Calculated properties

Compound & Symmetry & Method & Result \\
\hline
AlScY$_{2}$N$_{4}$ & P2/m, monoclinic & DFT (PBE) & avg. distance from Y to its 6 NNs 2.384 Å \\
AlGaScY$_{2}$N$_{5}$ & Cm, monoclinic & DFT (PBEsol) & avg. distance from Y to its 6 NNs 2.356 Å; avg. distance from Sc to its 6 NNs 2.262 Å \\
Al$_{2}$YSc$_{3}$N$_{6}$ & C2, monoclinic & DFT (PBE) & avg. distance from Y to its 6 NNs 2.351 Å; avg. distance from Al to its 6 NNs 2.202 Å \\